First-principles data

O vacancy with Mg in place of Hf beside it near the interface of monoclinic HfO2(001) on amorphous SiO2, 0.2 Å into the monoclinic HfO2 from interface 1 by HISS (remark: one site in one model; a metastable level in HSE06; the defect moves or rebonds away from this site; a nearby site is lower; a lower state of another sort isn't counted; involves a charge at which the stack's own anions bond to each other; the same calculation in HSE06 missed its lab check) -> (+2/+1) charge transition level above the VBM of monoclinic HfO2 3.58 eV